Crystal	Space group	System	Functional	Result
IrTa	Pmma	Mn substituting for Ta (site 2 of 2), 1 in 12	DFT-HSE06	N(E) within ~0.4 eV of EF 0.538 states/eV per atom; spin polarization P close to the Fermi level -2.83 %; total spin magnetic moment of the cell 3.781 μB; largest local magnetic moment (spin contribution) 4.159 μB
CoNi₃(100)	Imm2	7.3 Å film	DFT-PBEsol	electron work function 4.57 eV